HSE06 gives N-doped amorphous Ga-Zn-O (one N_O, Ga:Zn = 1:2) (on O site, pre-defect bond distances 1.87 Å to Ga and 1.99/2.20/2.21 Å to Zn) (remark: a learned potential made the glass; not checked against measurements, and a related check on crystals missed; one site in one model) a transition level (-1/+1) above Ev of 1.11 eV.
transition-state theory on rev-vdW-DF2//r2SCAN+rVV10 predicts that the reaction [C4H9S]* + Ru(EtCp)2 → EtCp* + [C4H9S]Ru(EtCp) (Ru(EtCp)2 = bis(ethylcyclopentadienyl)ruthenium) at a full inhibitor layer of butanethiol (bound by BuSH → C4H9S* + ½ H2; 5.9 per nm²) on bare molybdenum(110) (1.54 nm² periodic slab, gas held at 10 Pa) (remark: not checked against measurements; a structure isn't fully relaxed; an inhibitor lifts off the surface, over an unknown barrier; from a constrained structure, not a true saddle; with estimated vibrations) has a lg(k/s⁻¹) for the reaction starting from the adsorbed state, 250 °C of -73.1.
ωB97X-D3(BJ) predicts that gaseous Te(tBu)2⁺ (doublet, cation of: bis(tert-butyl)tellurium) has an energy of zero-point vibrations of 6.657 eV.
rev-vdW-DF2 gives NiSi(111), Ni/Si-terminated: cyclo[C(CCH3)CCHCHCH]* → cyclo[C(CCH3)CCCHCH]* + H* a dTS(C-H), breaking bond of 1.66 angstrom, a TS imaginary mode frequency with a frozen slab (absolute value) of 890 cm-1, a q_ads(TS), net Bader charge of -2.39 e and a ΔE_ZPE‡ for the forward reaction of -0.17 eV.
RPBE + defect scattering theory predicts that Co on the Si site in cubic cobalt monosilicide (CoSi) [P213, #198] (remark: not checked against measurements; only the initial slope, as a whole at.% may add far less; the functionals differ widely) has a residual resistivity increase per at.% of defects, dilute limit of 165 μΩ cm per at.%.
B2GP-PLYP-D3(BJ)//ωB97X-D3(BJ) gives the dipolar dissociation (DD) channel e⁻ + CdF2 → F⁻ + [CdF]⁺ + e⁻ (gas phase) (remark: not checked against measurements) a thermochemical reaction threshold ΔE(0 K) of 10.08 eV.
r²SCAN predicts that P on the Si site in β-trisilicon tetranitride (net magnetization 1 μB (q = -2), 0 μB (q = -3)) (remark: it has rearranged away from the named sites; one charge is never the lowest (negative U); such barriers missed their lab check, and real ones can be far lower) has a classical electron capture barrier at charge -2 from the configuration coordinate diagram of 0.03 eV, a Marcus activation energy for electron capture by the defect in charge state -2 of 0.03 eV and a nonradiative hole capture barrier in the Marcus approximation, charge state -3 before capture of 1.54 eV.
r2SCAN+rVV10 predicts that a free-standing (100) film of 8 cation layers cut from antipolar orthorhombic (Pbca) Hf0.5Zr0.5O2 (indexed on a 10.0 × 5.2 × 5.1 Å cell, Hf and Zr in alternate planes, bare) (remark: not checked against measurements) has an average bond length d_avg of surface O coordinated to 2 metal atoms of 1.98 angstrom, an average Bader charge of surface O_2c of -1.23 e, an average bond length d_avg of surface O coordinated to 4 metal atoms of 2.22 angstrom and an average Bader charge of surface O_4c of -1.37 e.